Calculated properties

Crystal & System & Method & Remark & new chlorine–hafnium bond length in the product [angstrom] \\
\hline
amorphous HfO2 with 6.7 F/nm² & ligand transfer F* + SOCl2 → Cl* + SOFCl, which hands Cl to a top Hf atom (originally bonded to 5 F and 1 O), 1.19 nm² supercell & r2SCAN+rVV10 & one patch of a glass that a learned potential made; the surface is metastable, as it has a lower form & 2.35 \\